At the WC level, Pt4Cd [R-3m] shows a calculated band gap of 0.00 eV.
According to r²SCAN+rVV10, ZnBeSi2As4 [I-4] has a calculated band gap of 1.36 eV.
According to HSE, WRu2Ga [Fm-3m] has a calculated band gap of 0.00 eV.
At the DD-PBE0 level, ordered BiSeBr0.5Cl0.5 [Pm] shows a calculated band gap of 1.88 eV.
According to GAM, Pd3PtSn4 [Pm] has a calculated band gap of 0.00 eV.
According to LDA, ordered Ga0.5Al0.5P0.75Sb0.25 [Cmm2] has a calculated band gap of 0.41 eV.
According to HSE, CrNi2Ag [P4/mmm] (pressure: 2.5 GPa) has a calculated band gap of 0.00 eV.
At the HSEsol level, ordered PbMnS1.5Te0.5 [Pm] shows a calculated band gap of 1.81 eV.